Simulation summary

We ran r²SCAN on an O atom (bonded to 2 In and 2 Zn; 3.83 Å from the defect) at an O vacancy (charge +2; the missing O was bonded to 1 In, 1 Ga and 1 Zn; nearest metals Zn at 2.2 Å, Ga at 3.0 Å, Zn at 3.4 Å, In at 3.4 Å and Zn at 3.4 Å) in InGaZnO4 in a low-density amorphous state at 5.24 g/cm³ (remark: not checked against measurements; a learned potential made the glass; the structure isn't a minimum in HSE06; includes a lasting rearrangement of the glass; without the cell's charged background, about 0.2 eV higher per unit of positive charge; with the core hole its sign may differ) and found that its ΔE_B(O 1s, initial state) with respect to the pristine-film O average is -0.18 eV and its initial-state ΔBE(O 1s) vs. the same atom without the defect is 0.02 eV.
When an O atom (bonded to 3 Zn; 2.79 Å from the defect) at an O vacancy (charge 0; the missing O was bonded to 1 Ga and 2 Zn; nearest metals Zn at 1.3 Å, Ga at 1.8 Å, Zn at 2.8 Å, Ga at 3.0 Å and Zn at 3.1 Å) in amorphous gallium zinc oxide with an atomic Ga:Zn ratio of 2:1 is calculated with r²SCAN (remark: not checked against measurements; a learned potential made the glass; includes a lasting rearrangement of the glass; with the core hole its sign may differ), the ΔE_B(O 1s, initial state) with respect to the pristine-film O average is -0.62 eV and the initial-state ΔBE(O 1s) vs. the same atom without the defect is 0.61 eV.
We ran r²SCAN on an O atom (bonded to 3 In and 1 Ga; 3.76 Å from the defect) at an O vacancy holding two H (charge 0; as two H on metals; the missing O was bonded to 3 In and 1 Zn; nearest metals In at 2.1 Å, In at 2.2 Å, Zn at 2.3 Å, In at 3.1 Å and In at 3.2 Å) in amorphous In-Ga-Zn oxide (In:Ga:Zn = 10:1:1) (remark: not checked against measurements; a learned potential made the glass; with the core hole its sign may differ) and found that its ΔE_B(O 1s, initial state) with respect to the pristine-film O average is 0.06 eV and its initial-state ΔBE(O 1s) vs. the same atom without the defect is -0.11 eV.